Compound	Space group	System	Functional	E_f [eV]
AlGa₂InO₆	No. 146	neutral Li interstitial, 40 atoms per supercell, pure elements as reference	DFT (PBE)	0.48